First-principles data

YPd5Al2 in I4/mmm
functional: DFT (r2SCAN)
RMS Fermi velocity v_F,rms: 6.62 10⁵ m/s

La2CBr in P63/mmc
functional: DFT (r2SCAN)
RMS Fermi velocity v_F,rms: 4.54 10⁵ m/s
middle plasma frequency divided by the lowest: 7.4

MnRh2H in I-4m2
functional: DFT (r2SCAN)
RMS Fermi velocity v_F,rms: 3.22 10⁵ m/s
squared plasma energy (ħω_p)² of the majority spin channel less that of the minority channel: 0.0 eV²

LiRuPdGe in Pnma
functional: DFT (r2SCAN)
RMS Fermi velocity v_F,rms: 5.64 10⁵ m/s
maximum-to-minimum plasma frequency ratio: 1.17

SrCu2P2 in I4/mmm
functional: DFT (r2SCAN)
RMS Fermi velocity v_F,rms: 4.38 10⁵ m/s
middle plasma frequency divided by the lowest: 1.0

WMnP2 in P63/mmc
functional: DFT (r2SCAN)
RMS Fermi velocity v_F,rms: 3.31 10⁵ m/s

Ta3Ni4P4 in Pm
functional: DFT (r2SCAN)
RMS Fermi velocity v_F,rms: 2.12 10⁵ m/s

Mn2FeH2 in I4/mmm
functional: DFT (r2SCAN)
RMS Fermi velocity v_F,rms: 1.78 10⁵ m/s

ZrNi3 in P63/mmc
functional: DFT (r2SCAN)
RMS Fermi velocity v_F,rms: 4.19 10⁵ m/s

Ni3Cu in Pm-3m
functional: DFT (r2SCAN)
RMS Fermi velocity v_F,rms: 4.62 10⁵ m/s
squared plasma energy (ħω_p)² of the majority spin channel less that of the minority channel: 13.7 eV²

ThPaW2B4 in Pmn21
functional: DFT (r2SCAN)
RMS Fermi velocity v_F,rms: 1.95 10⁵ m/s

VMo2P in I-42m
functional: DFT (r2SCAN)
RMS Fermi velocity v_F,rms: 1.82 10⁵ m/s

ScAuSi in P-6m2
functional: DFT (r2SCAN)
RMS Fermi velocity v_F,rms: 3.86 10⁵ m/s

La5Ge3 in P63/mcm
functional: DFT (r2SCAN)
RMS Fermi velocity v_F,rms: 2.33 10⁵ m/s

Tc2FeGe in Fm-3m
functional: DFT (r2SCAN)
RMS Fermi velocity v_F,rms: 4.02 10⁵ m/s

Ba4Pd5Si3 in R3
functional: DFT (r2SCAN)
RMS Fermi velocity v_F,rms: 2.67 10⁵ m/s

Pd2Ga in Pnma
functional: DFT (r2SCAN)
RMS Fermi velocity v_F,rms: 5.61 10⁵ m/s
maximum-to-minimum plasma frequency ratio: 1.55

SrCu4P2 in R-3m
functional: DFT (r2SCAN)
RMS Fermi velocity v_F,rms: 4.68 10⁵ m/s
middle plasma frequency divided by the lowest: 1.2

ZrIrGe in Pnma
functional: DFT (r2SCAN)
RMS Fermi velocity v_F,rms: 3.08 10⁵ m/s
maximum-to-minimum plasma frequency ratio: 1.33

Y2Ru in Pnma
functional: DFT (r2SCAN)
RMS Fermi velocity v_F,rms: 2.68 10⁵ m/s

BeTa2Se2 in P-3m1
functional: DFT (r2SCAN)
RMS Fermi velocity v_F,rms: 4.57 10⁵ m/s
average plasma frequency parallel to the layers calculated with r2SCAN: 3.25 eV

ScCuSn in F-43m
functional: DFT (r2SCAN)
RMS Fermi velocity v_F,rms: 3.35 10⁵ m/s

NiCuAl2 in Fm-3m
functional: DFT (r2SCAN)
RMS Fermi velocity v_F,rms: 10.45 10⁵ m/s

TaNbS in P4/nmm
functional: DFT (r2SCAN)
RMS Fermi velocity v_F,rms: 3.48 10⁵ m/s